Simulation summary

a-InGaO (In:Ga = 1:1), In atom (bonded to 5 O at 2.06 to 2.23 Å), quenched, defect-free, sample ID 6 | r²SCAN with semicore states (remark: such values missed their lab check, which had only other elements; a learned potential made the glass) | ¹¹⁵In quadrupolar coupling constant C_Q 387 MHz
amorphous phase of In-Ga-Zn-O with 2:1:2 cation stoichiometry, In atom (with a share of the trapped electrons; neighbours O at 2.06, 2.21 and 2.33 Å; nearest metal Ga at 2.70 Å; 2.45 Å from the defect) at interstitial H (charge -1; as a hydroxyl; nearest metals Zn at 2.3 Å, Zn at 2.4 Å, In at 2.4 Å, Zn at 2.5 Å and Ga at 3.3 Å) | HSE06 on r²SCAN geometries (remark: such values missed their lab check, which had only other elements; a learned potential made the glass; it may ionize in a larger cell; metals trap two of the electrons, and in HSE06 such forms are almost never as stable as charge +1) | ¹¹⁵In quadrupolar coupling constant C_Q -412 MHz | electric-field-gradient (EFG) asymmetry η 0.42
a-InZnO (In:Zn = 2:1), In atom (bonded to 5 O; 3.28 Å from the defect) at interstitial H (charge -1; as H on metal; nearest metals Zn at 1.9 Å, In at 2.0 Å, Zn at 2.1 Å, Zn at 2.8 Å and In at 3.3 Å) | HSE06 on r²SCAN geometries (remark: such values missed their lab check, which had only other elements; a learned potential made the glass; usually not the lowest form at this charge) | ¹¹⁵In quadrupolar coupling constant C_Q -134 MHz
a-InGaZnO4 (cooling rate 3 K/ps), In atom (bonded to 6 O; 3.93 Å from the defect) at an O vacancy (charge +2; the missing O was bonded to 2 Ga and 2 Zn; nearest metals Ga at 2.1 Å, Zn at 2.2 Å, Zn at 2.3 Å, Ga at 2.4 Å and In at 3.4 Å) | HSE06 on r²SCAN geometries (remark: such values missed their lab check, which had only other elements; a learned potential made the glass) | ¹¹⁵In quadrupolar coupling constant C_Q -158 MHz
a-InGaO (In:Ga = 1:2), In atom (bonded to 6 O at 2.07 to 2.53 Å), quenched, defect-free, sample ID 8 | r²SCAN with semicore states (remark: such values missed their lab check, which had only other elements; a learned potential made the glass; the sign means little, as η is near 1) | ¹¹⁵In quadrupolar coupling constant C_Q 332 MHz
a-InGaO (In:Ga = 2:1), In atom (bonded to 5 O and 1 H; to 6 O without the defect; 2.07 Å from the defect) at an O vacancy holding one H (charge -1; as H on metal; the missing O was bonded to 4 In; nearest metals In at 2.1 Å, In at 2.2 Å, In at 2.3 Å, In at 2.4 Å and Ga at 2.7 Å) | HSE06 on r²SCAN geometries (remark: such values missed their lab check, which had only other elements; a learned potential made the glass; it may ionize in a larger cell; metals trap two of the electrons, and in HSE06 such forms are almost never as stable as charge +1; the sign means little, as η is near 1) | ¹¹⁵In quadrupolar coupling constant C_Q 266 MHz
amorphous-phase In2O3, In atom (bonded to 6 O; 2.62 Å from the defect) at an O vacancy with one H 2.1 Å away (charge -1; as H on metal; the missing O was bonded to 3 In; the metals nearest to the vacant site are In at 1.6 Å, In at 1.8 Å, In at 2.1 Å, In at 3.6 Å and In at 3.8 Å) | r2SCAN (remark: such values missed their lab check, which had only other elements; a learned potential made the glass; it may ionize in a larger cell; metals trap two of the electrons, and in HSE06 such forms are almost never as stable as charge +1) | ¹¹⁵In quadrupolar coupling constant C_Q -272 MHz | electric-field-gradient (EFG) asymmetry η 0.56
amorphous In-Ga-Zn oxide (In:Ga:Zn = 1:2:1), In atom (bonded to 5 O; 3.71 Å from the defect) at an O vacancy holding one H (charge +1; as H on metal; the missing O was bonded to 2 In and 1 Ga; nearest metals Ga at 1.9 Å, In at 2.3 Å, In at 2.3 Å, Zn at 3.0 Å and In at 3.7 Å) | HSE06 on r²SCAN geometries (remark: such values missed their lab check, which had only other elements; a learned potential made the glass) | ¹¹⁵In quadrupolar coupling constant C_Q -188 MHz
amorphous phase of In-Ga-Zn-O with 1:1:2 cation stoichiometry, In atom (with a share of the trapped electrons; neighbours O at 2.11, 2.12, 2.25 and 2.44 Å; nearest metal Ga at 2.67 Å; 4.56 Å from the defect) at interstitial H (charge -1; as a hydroxyl; nearest metals Zn at 2.5 Å, Zn at 2.6 Å, Zn at 2.6 Å, Zn at 2.6 Å and In at 2.7 Å) | LAK on r²SCAN geometries (remark: such values missed their lab check, which had only other elements; a learned potential made the glass; it may ionize in a larger cell; metals trap two of the electrons, and in HSE06 such forms are almost never as stable as charge +1; includes a lasting rearrangement of the glass) | ¹¹⁵In quadrupolar coupling constant C_Q 326 MHz | electric-field-gradient (EFG) asymmetry η 0.47
a-InGaO (In:Ga = 3:1), In atom (bonded to 6 O; 3.60 Å from the defect) at an O vacancy holding one H (charge +1; as H on metal; the missing O was bonded to 3 In and 1 Ga; nearest metals In at 2.1 Å, In at 2.1 Å, Ga at 2.4 Å, In at 2.6 Å and In at 3.6 Å) | r2SCAN (remark: such values missed their lab check, which had only other elements; a learned potential made the glass) | ¹¹⁵In quadrupolar coupling constant C_Q 215 MHz | electric-field-gradient (EFG) asymmetry η 0.45
amorphous phase of In-Ga-Zn-O with 1:4:1 cation stoichiometry, In atom (bonded to 5 O; to 4 O without the defect; 3.30 Å from the defect) at interstitial H (charge +1; as a hydroxyl; nearest metals Ga at 2.4 Å, Ga at 2.6 Å, In at 2.6 Å, Zn at 2.8 Å and In at 3.3 Å) | LAK on r²SCAN geometries (remark: such values missed their lab check, which had only other elements; a learned potential made the glass; includes a lasting rearrangement of the glass) | ¹¹⁵In quadrupolar coupling constant C_Q -233 MHz
a-InGaO (In:Ga = 1:5), In atom (bonded to 5 O; 3.90 Å from the defect) at interstitial H (charge -1; as a hydroxyl; nearest metals Ga at 2.3 Å, Ga at 2.5 Å, Ga at 2.6 Å, Ga at 2.7 Å and Ga at 2.9 Å) | LAK on r²SCAN geometries (remark: such values missed their lab check, which had only other elements; a learned potential made the glass; metals trap two of the electrons, and in HSE06 such forms are almost never as stable as charge +1; includes a lasting rearrangement of the glass) | ¹¹⁵In quadrupolar coupling constant C_Q -251 MHz
amorphous phase of In-Ga-Zn-O with 2:1:3 cation stoichiometry, In atom (bonded to 5 O at 2.05 to 2.28 Å), quenched, defect-free, sample ID 4 | r²SCAN with semicore states (remark: such values missed their lab check, which had only other elements; a learned potential made the glass) | ¹¹⁵In quadrupolar coupling constant C_Q -267 MHz
a-InZnO (In:Zn = 5:1), In atom (neighbours O at 2.14, 2.15, 2.19, 2.20, 2.25 and 2.32 Å; nearest metal In at 3.27 Å; 2.37 Å from the defect) at interstitial H (charge +1; as a hydroxyl; nearest metals Zn at 2.3 Å, In at 2.4 Å, In at 2.4 Å, In at 2.6 Å and In at 3.7 Å) | r2SCAN (remark: such values missed their lab check, which had only other elements; a learned potential made the glass) | ¹¹⁵In quadrupolar coupling constant C_Q 123 MHz | electric-field-gradient (EFG) asymmetry η 0.56
a-InZnO (In:Zn = 1:3), In atom (with a share of the trapped electrons; neighbours O at 2.20, 2.28, 2.29, 2.30 and 2.47 Å; nearest metal Zn at 2.68 Å; 2.16 Å from the defect) at an O vacancy holding one H (charge -1; as H on metal; the missing O was bonded to 1 In and 3 Zn; nearest metals Zn at 1.9 Å, Zn at 2.0 Å, Zn at 2.1 Å, In at 2.2 Å and Zn at 3.1 Å) | r2SCAN (remark: such values missed their lab check, which had only other elements; a learned potential made the glass; it may ionize in a larger cell; metals trap two of the electrons, and in HSE06 such forms are almost never as stable as charge +1) | ¹¹⁵In quadrupolar coupling constant C_Q -241 MHz | electric-field-gradient (EFG) asymmetry η 0.55
amorphous phase of In-Ga-Zn-O with 3:2:1 cation stoichiometry, In atom (bonded to 6 O; 3.35 Å from the defect) at interstitial H (charge +1; as a hydroxyl; nearest metals Zn at 2.4 Å, Ga at 2.5 Å, Zn at 2.5 Å, In at 2.9 Å and In at 3.1 Å) | r2SCAN (remark: such values missed their lab check, which had only other elements; a learned potential made the glass) | ¹¹⁵In quadrupolar coupling constant C_Q 117 MHz | electric-field-gradient (EFG) asymmetry η 0.41
a-InZnO (In:Zn = 1:2), In atom (bonded to 5 O; 3.45 Å from the defect) at an O vacancy holding one H (charge +1; as H on metal; the missing O was bonded to 1 In and 3 Zn; nearest metals Zn at 1.9 Å, Zn at 2.0 Å, In at 2.3 Å, Zn at 2.6 Å and Zn at 3.4 Å) | HSE06 on r²SCAN geometries (remark: such values missed their lab check, which had only other elements; a learned potential made the glass) | ¹¹⁵In quadrupolar coupling constant C_Q -174 MHz
amorphous phase of In-Ga-Zn-O with 5:1:3 cation stoichiometry, In atom (bonded to 5 O; to 6 O without the defect; 3.87 Å from the defect) at an O vacancy (charge +2; the missing O was bonded to 2 In and 2 Zn; nearest metals In at 2.1 Å, Zn at 2.4 Å, In at 2.5 Å, Zn at 2.7 Å and Zn at 2.9 Å) | HSE06 on r²SCAN geometries (remark: such values missed their lab check, which had only other elements; a learned potential made the glass; includes a lasting rearrangement of the glass) | ¹¹⁵In quadrupolar coupling constant C_Q 204 MHz
amorphous phase of In-Ga-Zn-O with 1:3:2 cation stoichiometry, In atom (neighbours O at 2.03, 2.07, 2.19, 2.22 and 2.27 Å; nearest metal Ga at 3.05 Å; 2.29 Å from the defect) at an O vacancy (charge +2; the missing O was bonded to 2 In, 1 Ga and 1 Zn; nearest metals Zn at 2.2 Å, In at 2.3 Å, In at 2.3 Å, Ga at 2.9 Å and Ga at 3.2 Å) | LAK on r²SCAN geometries (remark: such values missed their lab check, which had only other elements; a learned potential made the glass) | ¹¹⁵In quadrupolar coupling constant C_Q -117 MHz | electric-field-gradient (EFG) asymmetry η 0.48
amorphous phase of In-Ga-Zn-O with 10:1:1 cation stoichiometry, In atom (bonded to 6 O at 2.14 to 2.31 Å) (the higher in coupling of 2 such), quenched, defect-free, sample ID 7 | LAK on r²SCAN geometries (remark: such values missed their lab check, which had only other elements; a learned potential made the glass) | ¹¹⁵In quadrupolar coupling constant C_Q 243 MHz
amorphous phase of In-Ga-Zn-O with 2:3:1 cation stoichiometry, In atom (bonded to 5 O; 2.65 Å from the defect) at interstitial H (charge +1; as a hydroxyl; nearest metals Ga at 2.4 Å, Ga at 2.5 Å, In at 2.7 Å, Ga at 2.9 Å and Ga at 3.0 Å) | HSE06 on r²SCAN geometries (remark: such values missed their lab check, which had only other elements; a learned potential made the glass) | ¹¹⁵In quadrupolar coupling constant C_Q 269 MHz
amorphous In-Ga-Zn oxide (In:Ga:Zn = 4:1:1), In atom (neighbours O at 2.10, 2.13, 2.14 and 2.18 Å; H at 1.92 Å; nearest metal In at 3.16 Å; 1.92 Å from the defect) at an O vacancy holding one H (charge +1; as H on metal; the missing O was bonded to 3 In and 1 Zn; nearest metals In at 2.2 Å, In at 2.3 Å, Zn at 2.5 Å, In at 2.6 Å and Ga at 3.3 Å) | LAK on r²SCAN geometries (remark: such values missed their lab check, which had only other elements; a learned potential made the glass) | ¹¹⁵In quadrupolar coupling constant C_Q 287 MHz | electric-field-gradient (EFG) asymmetry η 0.37
amorphous phase of In-Ga-Zn-O with 3:1:1 cation stoichiometry, In atom (bonded to 5 O; 3.36 Å from the defect) at interstitial H (charge -1; as a hydroxyl; nearest metals Ga at 2.4 Å, Ga at 2.4 Å, In at 3.0 Å, In at 3.0 Å and Zn at 3.3 Å) | HSE06 on r²SCAN geometries (remark: such values missed their lab check, which had only other elements; a learned potential made the glass; metals trap two of the electrons, and in HSE06 such forms are almost never as stable as charge +1; includes a lasting rearrangement of the glass) | ¹¹⁵In quadrupolar coupling constant C_Q 130 MHz
amorphous In-Ga-Zn oxide (In:Ga:Zn = 2:1:1), In atom (neighbours O at 2.09, 2.13, 2.15, 2.19 and 2.22 Å; H at 1.83 Å; nearest metal Zn at 2.85 Å; 1.83 Å from the defect) at interstitial H (charge -1; as H on metal; nearest metals In at 1.8 Å, In at 1.9 Å, Zn at 2.7 Å, Zn at 3.0 Å and In at 3.2 Å) | HSE06 on r²SCAN geometries (remark: such values missed their lab check, which had only other elements; a learned potential made the glass; usually not the lowest form at this charge) | ¹¹⁵In quadrupolar coupling constant C_Q 188 MHz | electric-field-gradient (EFG) asymmetry η 0.30